trigonal O8 Pb1 Sn3 (P-3m1, trigonal) | G₀W₀@r2SCAN | calculated band gap by G0W0 3.15 eV